First-principles data

crystal  space group  method  formation energy referenced to the Pmn21 phases of LiAgS and LiAgSe [meV atom⁻¹]
monoclinic ordered LiAgSe0.5S0.5  Pm, No. 6  vdW-DF-C09  3.052